Simulation summary

compound  space group  system  method  remark  result
RhCu7  Fm-3m  -  PET-OMat-S (machine-learned potential)  without LO-TO splitting  highest Γ-point phonon frequency 265 cm⁻¹
VNbP2  P-3m1  -  HSE06 hybrid DFT  without LO-TO splitting  highest Γ-point phonon frequency 421 cm⁻¹
La4AuGa  P4/mmm  -  MACE-MPA-0 (machine-learned potential)  -  lowest zone-centre optic mode frequency (negative when imaginary) 32.40 cm⁻¹
Cd2Si2As3N  C2  -  r2SCAN meta-GGA  -  conduction-band effective mass 0.11 m_0
ordered InP0.8Sb0.2  Imm2  -  SG4  -  volume 26.9 Å3/atom
KVBrCl5  Imm2  -  r2SCAN meta-GGA  -  volume 29.4 Å3/atom
Rb2MgH4  I4/mmm  -  r2SCAN meta-GGA  -  lowest zone-centre optic mode frequency (negative when imaginary) 77.38 cm⁻¹; one-third of the trace of the high-frequency dielectric tensor 3.052; polarization-averaged long-wavelength refractive index 1.747; ne − no -0.038
ordered Sn0.25Si0.25Ge0.5  P3m1  +3% uniaxial strain along [1-100]  PET-OMat-S (machine-learned potential)  -  lowest zone-centre optic mode frequency (negative when imaginary) 31.74 cm⁻¹
BaMgAsBr  P4/nmm  -  HSE06 hybrid DFT  -  θD from elastic constants 207.0 K
TaNb2Cr2Mo  Cmmm  +2.4% biaxial strain in the (010) plane  DFT (PBEsol)  -  volume 15.4 Å3/atom
ordered Cs0.5Na0.5MgP  P4mm  -  BEEF-vdW  -  conduction-band effective mass 0.19 m_0
BaSrPBr  R3m  -  DFT (PBEsol)  doubtful  static dielectric constant κ 13.7